{"formula": "CaLaY2Te4", "sg": "P2/m", "xc": "PBEsol", "Debye temperature derived from elastic moduli [K]": 229.4}
{"formula": "VMo5", "sg": "Cmmm", "xc": "PBEsol", "Debye temperature derived from elastic moduli [K]": 467.4}
{"formula": "tantalum manganese boride (TaMn₂B)", "sg": "Cmcm", "xc": "MACE-MPA-0 (machine-learned potential)", "Debye temperature derived from elastic moduli [K]": 512.1}
{"formula": "YAu4Ga", "sg": "Cmmm", "xc": "r2SCAN", "Debye temperature derived from elastic moduli [K]": 184.5}
{"formula": "molybdenum cobalt silicide (MoCoSi)", "sg": "Pnma", "xc": "r2SCAN", "Debye temperature derived from elastic moduli [K]": 573.7}
{"formula": "AsNO", "sg": "Cc", "case": "on the lattice of PNO", "xc": "HSE06", "Debye temperature derived from elastic moduli [K]": 329.5}
{"formula": "Ni₂Ag₂Sn₃ intermetallic", "sg": "Amm2", "xc": "r2SCAN", "Debye temperature derived from elastic moduli [K]": 192.5}
{"formula": "silver titanium chloride (Ag₂TiCl₆)", "sg": "R3̄", "xc": "rev-vdW-DF2", "Debye temperature derived from elastic moduli [K]": 168.4}
{"formula": "TaAu₃ intermetallic", "sg": "P6̄m2", "xc": "PBEsol", "Debye temperature derived from elastic moduli [K]": 187.8}
{"formula": "Mg₂SbN₃", "sg": "C2/c", "xc": "PBEsol", "Debye temperature derived from elastic moduli [K]": 537.5}
{"formula": "Cu₃Ni₃Cd₂ intermetallic", "sg": "Pmmm", "xc": "r2SCAN", "Debye temperature derived from elastic moduli [K]": 348.6}
{"formula": "rubidium mercury phosphide (Rb₄HgP₂)", "sg": "R3̄m", "xc": "vdW-DF-cx", "Debye temperature derived from elastic moduli [K]": 136.8}
{"formula": "PtCoAl", "sg": "P63/mmc", "xc": "r2SCAN", "remark": "doubtful", "Debye temperature derived from elastic moduli [K]": 379.4}
{"formula": "Ti₂WAl intermetallic", "sg": "P4/mmm", "xc": "optPBE-vdW", "Debye temperature derived from elastic moduli [K]": 390.4}
{"formula": "Sc4AsTe4", "sg": "C2/m", "xc": "PBEsol", "Debye temperature derived from elastic moduli [K]": 291.8}
{"formula": "Pt₂PbSn intermetallic", "sg": "Fdd2", "xc": "r2SCAN", "Debye temperature derived from elastic moduli [K]": 203.0}
{"formula": "cesium scandium telluride (CsScTe₂)", "sg": "Ama2", "xc": "PBEsol", "Debye temperature derived from elastic moduli [K]": 85.34}
{"formula": "Tl₂MgBr₂Cl₂", "sg": "I4/mmm", "xc": "PBEsol", "Debye temperature derived from elastic moduli [K]": 146.4}
{"formula": "La3Al4Ge2", "sg": "C2/m", "xc": "r2SCAN", "Debye temperature derived from elastic moduli [K]": 374.3}
{"formula": "KGdSSe", "sg": "R3m", "xc": "r2SCAN", "Debye temperature derived from elastic moduli [K]": 265.8}
{"formula": "BaAgSeF", "sg": "P4/nmm", "xc": "PBEsol", "Debye temperature derived from elastic moduli [K]": 235.5}
{"formula": "Mg4Zn3O7", "sg": "R3m", "xc": "rigid-ion Morse (force field)", "Debye temperature derived from elastic moduli [K]": 711.2}
{"formula": "BaBi₂ intermetallic", "sg": "C2/m", "xc": "PBEsol", "Debye temperature derived from elastic moduli [K]": 124.4}
{"formula": "PtPd2Ga", "sg": "P4/mmm", "xc": "PBEsol", "Debye temperature derived from elastic moduli [K]": 298.4}